DFT results

When HfNiO₃ (R3̄, rhombohedral) is calculated with r2SCAN+U, the magnetic moment is 0.00 Bohr magnetons per atom.
We ran r2SCAN on Ga₂BeSiAs₄ (I4̄, tetragonal) and found that its theoretical VBM–CBM gap is 1.33 eV.
When the Pd₇Se₆ (001) surface (P4/mmm, tetragonal) is calculated with r2SCAN (remark: on the Pd5Se4 side of (001), next to Pd), the r²SCAN co-adsorption energy of adjacent CH₄ fragments is 0.61 eV.
We ran r2SCAN0 on IrSbSi22O48 (C2/m) and found that its volumetric mass density is 4.96 g/cm³ and its decomposition energy (negative if stable) is 166 meV/atom.
When LaLu(BO3)2 (Pmc21) is calculated with r2SCAN+U, at the ground state's structure, the estimated depth of the Ce³⁺ 5d level below the conduction band edge is 0.11 eV.
We ran r2SCAN on K₂Pb₂S₃O₁₂ (I2₁3, cubic) and found that its volumetric mass density is 4.25 g/cm³, its decomposition energy (negative if stable) is 41 meV/atom and its atomisation energy per atom is 4.38 eV per atom.
When OsIr₅Ni₁₀Te₃₂ (C2/m, monoclinic) is calculated with r2SCAN, the K_0 is 43 GPa.
We ran r2SCAN on Hg₅Hf₉C₈ (P3̄m1, trigonal) (face: (0 1 5)) and found that its Wulff-shape surface energy Σγ_hkl A_hkl/ΣA_hkl is 0.85 J/m2, its Wulff area fraction of the main facet family is 62 %, its particle flatness (Wulff model) is 3.34, its elongation of the Wulff shape is 1, its sphericity of the Wulff shape is 0.68 and its energy of formation for a particle 5 nanometres in size is -0.668 eV per atom.